the CsCl-type IrAl(110) / C11b WSi2(110) junction (bottom-up sequence, lattice matching 11:8 (surface cells), largest strain 1.9%, in-plane rotation of close-packed rows 13° per successive crystal) was studied in r²SCAN (remark: an idealized interface), where its interlayer spacing (between the lower IrAl and the upper WSi2) equals 2.34 Å, its closest contact between aluminum in the IrAl below and silicon in the WSi2 above equals 2.55 Å, its closest contact between aluminum in the IrAl below and tungsten in the WSi2 above equals 2.55 Å, its closest contact between iridium in the IrAl below and silicon in the WSi2 above equals 2.42 Å and its closest contact between iridium in the IrAl below and tungsten in the WSi2 above equals 2.48 Å.

Within r²SCAN, the fcc Cu(111)/NaCl-type TaC(001) (4 atomic layers)/fcc Cu(111) stack (bottom-to-top order, 9:5:9 commensurate interface supercell (surface cells per layer), max. strain 1.3%, layer-to-layer twist of close-packed rows 16°, then 16°, top and bottom electrodes aligned) (remark: an idealized interface) is found to have an interface spacing between TaC and the top Cu of 2.35 Å, a d_min(C-Cu) between the TaC and the top Cu of 2.06 Å and a d_min(Ta-Cu) between the TaC and the top Cu of 2.65 Å.

Within r²SCAN, the Rh2Si-terminated MnP-type RhSi(101) / 4 atomic planes of hcp Ru(0001) / Rh2Si-terminated MnP-type RhSi(101) junction (listed from the bottom up, matched at 3:12:3 surface cells, strained by up to 2.8%, close-packed rows parallel, the two leads twinned) (remark: an idealized interface) is found to have an interlayer spacing (between the Ru and the upper RhSi) of 2.43 Å, a shortest Ru–Si bond length across the Ru/top RhSi interface of 2.33 Å and a shortest Ru–Rh bond length across the Ru/top RhSi interface of 2.66 Å.

Within r²SCAN, the L12 Al3Sc(111) / 7 atomic planes of N-terminated rock-salt TaN(111) / L12 Al3Sc(111) junction (bottom-to-top order, 4:13:4 commensurate interface supercell (surface cells per layer), max. strain 2.1%, layer-to-layer twist of close-packed rows 14°, then 14°, top and bottom electrodes aligned) (remark: an idealized interface) is found to have an Al3Sc/TaN interfacial spacing (Al3Sc underneath) of 1.50 Å, a minimum Al-N distance at the interface between the lower Al3Sc and the TaN of 1.83 Å, a minimum Al-Ta distance at the interface between the lower Al3Sc and the TaN of 2.90 Å, a minimum Sc-N distance at the interface between the lower Al3Sc and the TaN of 2.13 Å and a minimum Sc-Ta distance at the interface between the lower Al3Sc and the TaN of 2.98 Å.

the junction of two (0001)-oriented hexagonal close-packed ruthenium crystals separated by 4 atomic planes of (001)-oriented HfN in the sodium chloride structure (written from the bottom layer up, lattice-matched with 5:3:5 surface cells, strains up to 2.3%, close-packed rows misoriented by 14° at the lower interface and 14° at the upper) was studied in r²SCAN (remark: an idealized interface), where its interface spacing between HfN and the top Ru equals 2.50 Å, its d_min(N-Ru) between the HfN and the top Ru equals 2.34 Å and its d_min(Hf-Ru) between the HfN and the top Ru equals 2.56 Å.

the C54 TiSi2(001) / 7 atomic planes of N-terminated rock-salt TiN(111) / bcc Mo(110) junction (listed from the bottom up, matched at 7:18:20 surface cells, strained by up to 3.1%, each crystal's close-packed rows turned from the last one's by 15° then 0°, with a the shortest axis and c the longest) was studied in r²SCAN (remark: an idealized interface; a lower structure may exist), where its TiSi2/TiN interfacial spacing (TiSi2 underneath) equals 1.27 Å, its minimum Si-N distance at the interface between the lower TiSi2 and the TiN equals 1.68 Å, its minimum Si-Ti distance at the interface between the lower TiSi2 and the TiN equals 2.66 Å, its minimum Ti-N distance at the interface between the lower TiSi2 and the TiN equals 1.98 Å and its shortest Ti-Ti distance (between the lower TiSi2 and the TiN) equals 2.83 Å.

Within r²SCAN+rVV10, the bcc Mo(110) / one sheet of graphene / fcc Cu(111) junction (listed from the bottom up, matched at 7:9:9 surface cells, strained by up to 2.4%, each crystal's close-packed rows turned from the last one's by 6° then 0°, taking the sheet's zigzag rows) (remark: an idealized interface) is found to have an interlayer spacing (between the graphene and the upper Cu) of 2.90 Å and a shortest C-Cu distance (between the graphene and the upper Cu) of 2.21 Å.

Within r²SCAN, the Mo/TaN/Mo trilayer of bcc Mo(110) and Ta-terminated rock-salt TaN(111), 11 atomic planes thick (written from the bottom layer up, lattice-matched with 6:5:6 surface cells, strains up to 0.9%, close-packed rows misoriented by 19° at the lower interface and 19° at the upper) (remark: an idealized interface) is found to have an interlayer distance from the underlying Mo to the TaN of 2.39 Å, a shortest Mo–N interatomic distance at the lower Mo/TaN interface of 3.75 Å and a shortest Mo–Ta interatomic distance at the lower Mo/TaN interface of 2.63 Å.

Within r²SCAN, the fcc Cu(111) / 4 atomic planes of fcc Rh(111) / fcc Cu(111) junction (lowest layer first, largest strain 3.9%, close-packed atomic rows parallel, two aligned leads) (remark: an idealized interface) is found to have a Rh–Cu interlayer distance (Cu on top) of 2.17 Å and a smallest Rh–Cu nearest-neighbour separation across the upper Rh/Cu interface of 2.63 Å.

Within r²SCAN, the bcc-Mo(110)/B1-TiN(001)/bcc-Mo(110) trilayer with 2 atomic layers of TiN (written from the bottom layer up, lattice-matched with 7:5:7 surface cells, strains up to 2.6%, close-packed rows misoriented by 9° at the lower interface and 9° at the upper) (remark: an idealized interface) is found to have an interlayer distance from the underlying Mo to the TiN of 2.14 Å, a shortest Mo–N interatomic distance at the lower Mo/TiN interface of 2.11 Å and a shortest Mo–Ti interatomic distance at the lower Mo/TiN interface of 2.53 Å.

the hcp Ti(0001) / C11b MoSi2(110) junction (bottom-up sequence, lattice matching 7:3 (surface cells), largest strain 0.5%, in-plane rotation of close-packed rows 19° per successive crystal) was studied in r²SCAN (remark: an idealized interface), where its vertical spacing between the top Ti plane and the bottom MoSi2 plane equals 2.31 Å, its minimum Ti–Si distance across the lower Ti/upper MoSi2 interface equals 2.44 Å and its minimum Ti–Mo distance across the lower Ti/upper MoSi2 interface equals 2.61 Å.

the bcc Mo(110) / Os2Al3-type Os2Al3(110) junction (bottom-up sequence, lattice matching 13:3 (surface cells), largest strain 1.9%, in-plane rotation of close-packed rows 2° per successive crystal) was studied in r²SCAN (remark: an idealized interface), where its vertical spacing between the top Mo plane and the bottom Os2Al3 plane equals 2.34 Å, its minimum Mo–Al distance across the lower Mo/upper Os2Al3 interface equals 2.65 Å and its minimum Mo–Os distance across the lower Mo/upper Os2Al3 interface equals 2.54 Å.